Simulation summary

loss of one F atom from adsorbed RuF5 to the Ru(0001) surface, leaving RuF4* and F*, at a silicon precoverage of 11.8 atoms per nm², slab cell with a surface area of 1.02 nm²; r2SCAN+rVV10//rev-vdW-DF2 (remark: the same calculation in rev-vdW-DF2 missed its lab check on clean surfaces' barriers; the layer has a lower arrangement that the search missed; an earlier saddle may be higher; a reactant or product has no intact minimum; further bonds break past the saddle; it binds differently on the clean surface); energy of the transition state less that on the clean surface, both relative to the gas -0.95 eV